1. amorphous HfO₂ film on a monolayer of WS₂, S vacancy (charge 0; 1.5 Å into the monolayer WS2 from the interface; nearest its centre are W at 2.3 Å, W at 2.4 Å and W at 2.5 Å) in a stack: PBEsol on HSE06+D3(BJ) geometries (remark: atoms' shifts narrowly missed their lab check; one small model of the interface) initial-state W 4f binding-energy shift caused by the defect (one atom 2.3 Å from the defect's centre) -0.01 eV, initial-state W 4f binding-energy shift caused by the defect (one atom 2.4 Å from the defect's centre) -0.03 eV, initial-state W 4f binding-energy shift caused by the defect (one atom 2.5 Å from the defect's centre) -0.03 eV, initial-state S 2p binding-energy shift caused by the defect (mean over 3 atoms 3.0 Å from the defect's centre) 0.00 eV, initial-state S 2p binding-energy shift caused by the defect (one atom 3.1 Å from the defect's centre) 0.00 eV, initial-state S 2p binding-energy shift caused by the defect (one atom 3.2 Å from the defect's centre, the lower in value of 2 sorts there) -0.13 eV
2. W(001)/o-Hf₀.₅Zr₀.₅O₂/W(001) capacitor, interstitial H (3.0 Å into the electrode from the electrode's outer plane that the polarization points towards; nearest its centre are H at 0.0 Å, W at 1.8 Å and W at 1.9 Å) in a stack: PBEsol on r2SCAN geometries (remark: atoms' shifts narrowly missed their lab check; one small model of the interface) initial-state W 4f binding-energy shift caused by the defect (mean over 5 atoms 3.6 Å from the defect's centre) 0.01 eV, initial-state W 4f binding-energy shift caused by the defect (one atom 3.7 Å from the defect's centre) 0.02 eV, initial-state W 4f binding-energy shift caused by the defect (one atom 3.8 Å from the defect's centre) 0.02 eV